DFT results

- trigonal Zr$_3$TeI$_7$ in P3m1: HSE06 theoretical E$_g$^dir 1.58 eV, theoretical band gap with SOC 1.09 eV
- orthorhombic Sm$_3$SbO$_7$ in Cmcm: HSE06 (remark: 4f levels left out) theoretical E$_g$^dir 4.86 eV, theoretical band gap with SOC 4.54 eV, theoretical E$_g$^dir (with SOC) 4.85 eV
- orthorhombic Ba$_3$Ti$_2$S$_7$ in Cmmm: HSE06 theoretical E$_g$^dir 0.62 eV, theoretical band gap with SOC 0.58 eV, theoretical E$_g$^dir (with SOC) 0.58 eV
- triclinic SrSbF$_7$ in P-1: HSE06 theoretical E$_g$^dir 6.25 eV, theoretical band gap with SOC 6.25 eV, theoretical E$_g$^dir (with SOC) 6.25 eV